Within r2SCAN, the Cs12 F28 Ir3 V1 (010) surface (Immm, No. 71) is found to have a specific surface energy of 0.2 J m-2. The (110) surface of Ba2BiTaO6 (C2/m) was studied in r2SCAN (remark: perhaps lowered by a distortion), where its specific surface energy equals 0.7 J m-2. Within r2SCAN, As2 Cu1 O6 (C2/m, No. 12) is found to have an incompressibility of 156 GPa. CaPt3P (P4/nmm) was studied in r2SCAN, where its modulus of rigidity equals 62 GPa and its Young's modulus equals 164 GPa.